Computed values

Task: estimate the DFT-r2SCAN result for a 2D sheet of MnP2SnSeS5.
Answer: magnetization M 0.5 Bohr magnetons per atom